Calculated properties

r2SCAN+rVV10 run on SnO2 crystallized in the anatase phase, sp. gr. I41/amd, zero applied stress (remark: not checked against measurements) finished: mean distance between tin and its coordinating neighbours = 2.059 angstrom, CN_eff(Sn) = 6